Computed values

r²SCAN run on ordered In₂S₁.₅Se₁.₅ (Cm), Cl_Se defect (site 2 of 3), 1 in every 9 substituted finished: lattice constant a = 13.47 Å, lattice constant b = 4.122 Å, lattice constant c = 11.47 Å, mean distance from the doped site to its 3 nearest neighbours = 2.712 Å, change in volume per atom = 1.608 %
GGA-PBEsol run on Sc₁₅BiTe₄Se₄ (P1) finished: lattice constant a = 8.229 Å, lattice constant b = 8.336 Å, lattice constant c = 8.666 Å
r²SCAN run on Na₂PdSe₂ (Cmc2₁), Cl_Se defect (site 2 of 2), Cl doping level: 5% finished: lattice constant a = 3.715 Å, lattice constant b = 10.67 Å, lattice constant c = 11.34 Å, mean distance from the doped site to its 2 nearest neighbours = 2.609 Å, change in volume per atom = -0.091 %
r2SCAN+rVV10 run on NbW₃Se₄Te₄ (P3m1), Ga_W defect (site 2 of 3), 1 in every 9 substituted finished: lattice constant a = 3.484 Å, lattice constant c = 27.14 Å, mean distance from the doped site to its 6 nearest neighbours = 2.780 Å, change in volume per atom = 1.668 %